1. Te [R-3], Br_Te defect: r²SCAN+rVV10 with HSE06 band edges (remark: further charges may be stable) (1+/1-) CTL above the VBM 0.44 eV, (1+/1-) CTL below the CBM 0.45 eV
2. AgAlO2 [P63/mmc], Cl on O's site: hybrid DFT (HSE06) (remark: further charges may be stable) (1+/0) CTL above the VBM 2.77 eV, (1+/0) CTL below the CBM 0.07 eV
3. La2ScAlO6 [P2_1/c], v_La defect: hybrid DFT (HSE06) (remark: further charges may be stable) (1+/2-) CTL above the VBM 1.00 eV, (1+/2-) CTL below the CBM 4.90 eV, (2-/3-) CTL above the VBM 1.10 eV, (2-/3-) CTL below the CBM 4.81 eV
4. AlN [P4_2/mnm], P_N defect: hybrid DFT (HSE06) (remark: further charges may be stable) (4+/3+) CTL above the VBM 0.31 eV, (4+/3+) CTL below the CBM 4.90 eV, (3+/2+) CTL above the VBM 0.32 eV, (3+/2+) CTL below the CBM 4.89 eV, (2+/1+) CTL above the VBM 0.58 eV, (2+/1+) CTL below the CBM 4.63 eV
5. Y3Au3Sb4 [I-43d], H_i defect: DD-RSH-CAM (1+/0) CTL above the VBM 0.77 eV, (1+/0) CTL below the CBM 0.00 eV
6. Al2GeSe [I-42d], Se vacancy: DD-RSH-CAM (remark: further charges may be stable) (2+/0) CTL above the VBM 0.77 eV, (2+/0) CTL below the CBM 1.12 eV, (0/2-) CTL above the VBM 1.43 eV, (0/2-) CTL below the CBM 0.46 eV
7. Rb2SbB3O8 [P2_1/c], Be_B defect, 4e (0.1, 0.17, 0.71): r²SCAN with HSE06 band edges (1+/0) CTL above the VBM 0.33 eV, (1+/0) CTL below the CBM 5.35 eV, (0/1-) CTL above the VBM 1.65 eV, (0/1-) CTL below the CBM 4.02 eV
8. ZnAl2GeN4 [I-42m], Ge_Al defect: hybrid DFT (HSE06) (1+/0) CTL above the VBM 4.18 eV, (1+/0) CTL below the CBM 0.05 eV
9. zinc-blende ZnTe, Zn_Te defect: hybrid DFT (HSE06) (2+/1+) CTL above the VBM 0.78 eV, (2+/1+) CTL below the CBM 1.55 eV, (1+/0) CTL above the VBM 1.10 eV, (1+/0) CTL below the CBM 1.22 eV, (0/1-) CTL above the VBM 1.49 eV, (0/1-) CTL below the CBM 0.84 eV
10. 3C-SiC, nearest-neighbor H_i–H_i pair: hybrid DFT (HSE06) (2+/0) CTL above the VBM 0.86 eV, (2+/0) CTL below the CBM 1.37 eV
11. Hg2GeSiAs4 [I-4], Sb_Ge defect: r²SCAN+rVV10 with HSE06 band edges (1+/0) CTL above the VBM 0.09 eV, (1+/0) CTL below the CBM 0.00 eV
12. Cd2AsCl2 [P2_1/c], F_Cl defect, 4e (0.24, 0.53, 0.69): r²SCAN+rVV10 with HSE06 band edges (remark: further charges may be stable) (0/2-) CTL above the VBM 1.62 eV, (0/2-) CTL below the CBM 0.28 eV
13. LaSi2P6 [Cmc2_1], Ge_P defect, crystallographic site 4a located at 0, 0.08, 0.72: r²SCAN with HSE06 band edges (0/1-) CTL above the VBM 0.14 eV, (0/1-) CTL below the CBM 1.32 eV
14. Cd3O2S [Cc], v_O defect, crystallographic site 4a located at 0.41, 0.26, 0.64: DD-RSH-CAM (remark: further charges may be stable) (2+/1+) CTL above the VBM 1.53 eV, (2+/1+) CTL below the CBM 0.05 eV, (1+/0) CTL above the VBM 1.56 eV, (1+/0) CTL below the CBM 0.01 eV
15. InSbSe [Cm], I on Se's site, site 2a at 0.89 0 0.22: r²SCAN+rVV10 with HSE06 band edges (remark: further charges may be stable) (1+/1-) CTL above the VBM 1.27 eV, (1+/1-) CTL below the CBM 0.24 eV
16. HgCd2S3 [Cmc2_1], Cd_i defect: hybrid DFT (HSE06) (remark: further charges may be stable) (2+/0) CTL above the VBM 1.46 eV, (2+/0) CTL below the CBM 0.16 eV